Co2HfSi2 (I4/mmm), Ir_Co, 1 out of 10
functional: r2SCAN
energy of substitution: -0.45 eV

TiMoSi (P-62m)
functional: HSE06
DOS near E_F (about ±0.2 eV): 0.602 states/eV per atom

La4PoTe3 (Pm-3m), Va_La^0 (next to 2 Po and 4 Te), cell size N_atoms = 32
functional: PBEsol
DOS near E_F (about ±0.4 eV): 0.637 states/eV per atom

ZrSnS3Se (Pmn2_1), 2D form, 1 layer thick
functional: HSE06+D3
remark: doubtful
conduction band minimum below the vacuum level: 5.98 eV